Simulation summary

crystal  space group  case  theory  remark  result
tin monophosphide  P63/mmc  input structure: wurtzite (B4)  DFT-PBE  -  formation energy per atom 0.02 eV atom⁻¹
ordered GaSe0.5S0.5  -  isolated sheet  revTPSS  doubtful  directionally averaged hole effective mass (harmonic mean) 3.972 mₑ
C14 TiFe2  -  +2.4% uniaxial deformation along [0001]  DFT-PBEsol  doubtful  magnetization M 0.81 μB per atom
MoCrB2  I41md  -  DFT (LDA)  -  density of states within about 0.2 eV of the Fermi energy 0.491 states/eV per atom
alpha-manganese(II) telluride  P63/mmc  +1.6% isotropic strain within the (0001) plane  SevenNet-0 (machine-learned potential)  doubtful: it relaxed to a cell whose proportions differ from the given one's by over 8%  strain-induced change in total energy 3.615 meV atom⁻¹; average in-plane stress (tensile positive) 1.577 GPa
GaAlSb2  P-4m2  -  WC  -  theoretical band gap 0.26 eV
Li3VS4  P-43m  -  BLYP  -  V/N 28.7 Å³ per atom
Ba2MgF6  P-3m1  -  r2SCANh  -  theoretical smallest direct gap 7.175 eV